Simulation summary

## Ca3Hf2TaN6 (C2/m), Sn substituting for Hf, 1 in 6
r2SCAN+SOC results
remark: doubtful: it includes the strain energy of another functional's geometry
substitution energy: 5.58 eV